Calculated properties

At the r2SCAN+rVV10 level, hexafluorobutadiene adsorbed on fluorinated α-Al2O3(0001), with 15.3 bridging F per nm² (coverage 0.73 per nm², intact) shows a shortest nonbonded distance from adsorbate F to surface Al of 3.46 Å.